Computed values

According to r²SCAN, Ir<sub>4</sub>CuAl<sub>5</sub> (space group P4/mmm, #123) has a hyperbolic window width of 0.00 eV and an absorptive part ε<sub>2</sub> of the interband dielectric function averaged from 800 to 2500 nm of 32. At the r²SCAN level, La7Co2In3 (space group Cmmm) shows a hyperbolic window width of 0.00 eV and an absorptive part ε<sub>2</sub> of the interband dielectric function averaged from 800 to 2500 nm of 43. At the r²SCAN level, CaYPd4In2 (space group P-6m2) shows a hyperbolic window width of 0.00 eV and an absorptive part ε<sub>2</sub> of the interband dielectric function averaged from 800 to 2500 nm of 26. According to r²SCAN, SrMg<sub>3</sub>In<sub>4</sub> (space group P4/mmm, #123) has a hyperbolic window width of 0.00 eV and an absorptive part ε<sub>2</sub> of the interband dielectric function averaged from 800 to 2500 nm of 53. According to r²SCAN, YNi4Sb2 (space group P42/mnm) has a hyperbolic window width of 0.00 eV and an absorptive part ε<sub>2</sub> of the interband dielectric function averaged from 800 to 2500 nm of 36. At the r²SCAN level, LaPd4CuSb2 (space group R-3m) shows a hyperbolic window width of 0.00 eV and an absorptive part ε<sub>2</sub> of the interband dielectric function averaged from 800 to 2500 nm of 34. At the r²SCAN level, BaMgPdAg (space group R3m, #160) shows a hyperbolic window width of 0.00 eV and an absorptive part ε<sub>2</sub> of the interband dielectric function averaged from 800 to 2500 nm of 32. At the r²SCAN level, Y<sub>2</sub>Ni<sub>2</sub>Sb (space group P4/mbm, #127) shows a hyperbolic window width of 0.00 eV and an absorptive part ε<sub>2</sub> of the interband dielectric function averaged from 800 to 2500 nm of 33. According to r²SCAN, Sc<sub>4</sub>Ni<sub>3</sub>Ru (space group P4/mmm, #123) has a hyperbolic window width of 0.00 eV and an absorptive part ε<sub>2</sub> of the interband dielectric function averaged from 800 to 2500 nm of 29. At the r²SCAN level, Sc<sub>3</sub>MgPt<sub>2</sub> (space group Pmc2<sub>1</sub>, #26) shows a hyperbolic window width of 0.00 eV and an absorptive part ε<sub>2</sub> of the interband dielectric function averaged from 800 to 2500 nm of 35. According to r²SCAN, Ta2Nb3Mo4 (space group P-3m1) has a hyperbolic window width of 0.00 eV and an absorptive part ε<sub>2</sub> of the interband dielectric function averaged from 800 to 2500 nm of 38. According to r²SCAN, La<sub>2</sub>Ni<sub>4</sub>ZnSn<sub>3</sub> (space group P-4m2, #115) has a hyperbolic window width of 0.00 eV and an absorptive part ε<sub>2</sub> of the interband dielectric function averaged from 800 to 2500 nm of 27. At the r²SCAN level, Tm<sub>2</sub>Zn<sub>17</sub> (space group R-3m, #166) shows a hyperbolic window width of 0.00 eV and an absorptive part ε<sub>2</sub> of the interband dielectric function averaged from 800 to 2500 nm of 51. According to r²SCAN, Sr<sub>2</sub>IrPd<sub>3</sub>Ga<sub>4</sub> (space group P-4m2, #115) has a hyperbolic window width of 0.00 eV and an absorptive part ε<sub>2</sub> of the interband dielectric function averaged from 800 to 2500 nm of 49. At the r²SCAN level, Sr2MgCu4Ge3 (space group P-4m2) shows a hyperbolic window width of 0.00 eV and an absorptive part ε<sub>2</sub> of the interband dielectric function averaged from 800 to 2500 nm of 27. At the r²SCAN level, MgAgIn (space group I4mm, #107) shows a hyperbolic window width of 0.28 eV and an absorptive part ε<sub>2</sub> of the interband dielectric function averaged from 800 to 2500 nm of 38. According to r²SCAN, Ba2Au3Ga (space group Fmmm) has a hyperbolic window width of 0.00 eV and an absorptive part ε<sub>2</sub> of the interband dielectric function averaged from 800 to 2500 nm of 25. At the r²SCAN level, TiNb5 (space group Cmmm) shows a hyperbolic window width of 0.00 eV and an absorptive part ε<sub>2</sub> of the interband dielectric function averaged from 800 to 2500 nm of 38. At the r²SCAN level, Ca<sub>2</sub>Ag<sub>2</sub>Sn (space group C2/c, #15) shows a hyperbolic window width of 0.00 eV and an absorptive part ε<sub>2</sub> of the interband dielectric function averaged from 800 to 2500 nm of 39. At the r²SCAN level, SrCu<sub>5</sub>Si<sub>2</sub> (space group Immm, #71) shows a hyperbolic window width of 0.00 eV and an absorptive part ε<sub>2</sub> of the interband dielectric function averaged from 800 to 2500 nm of 23. At the r²SCAN level, LaAu10Bi (space group Pmmm) shows a hyperbolic window width of 0.00 eV and an absorptive part ε<sub>2</sub> of the interband dielectric function averaged from 800 to 2500 nm of 46. At the r²SCAN level, AgGa<sub>5</sub> (space group Cmmm, #65) shows a hyperbolic window width of 0.00 eV and an absorptive part ε<sub>2</sub> of the interband dielectric function averaged from 800 to 2500 nm of 77. At the r²SCAN level, Au<sub>4</sub>In<sub>2</sub>Sn (space group R-3m, #166) shows a hyperbolic window width of 0.00 eV and an absorptive part ε<sub>2</sub> of the interband dielectric function averaged from 800 to 2500 nm of 71. At the r²SCAN level, Mg4Ir2In5 (space group P2/m) shows a hyperbolic window width of 0.00 eV and an absorptive part ε<sub>2</sub> of the interband dielectric function averaged from 800 to 2500 nm of 63.